DFT results

DFT (r2SCAN) predicts that a Si atom occupying a Hf lattice site next to the O self-interstitial (Si_Hf–O_i) in baddeleyite-type hafnia (remark: some electrons of Si_Hf–O_i(-4) may be the host's own; Si_Hf–O_i(-4) may not be converged; some electrons of Si_Hf(-2) may be the host's own) has a binding energy (positive if they attract) (Si_Hf(-2) + O_i(-2) → Si_Hf–O_i(-4)) of -0.03 eV.